Calculated properties

Pb₂Sc₄HfO₁₂ (P1, triclinic), neutral point defect Vac_O / r²SCAN / change of the net moment by a vacancy: 0.00 μB